formula & symmetry & case & functional & local magnetic moment on Ag in the transition state [Bohr magnetons] & relaxation volume ΔV$_{rel}$ at the transition state [Å³] & minimum Ag-Al distance at the transition state [Å] & minimum Ag-Ta distance at the transition state [Å] \\
\hline
Ta$_2$AlC & P6$_3$/mmc, no. 194 & Ag$_\text{i}$ migration & r2SCAN meta-GGA & 0 & 14.9 & 2.32 & 2.64 \\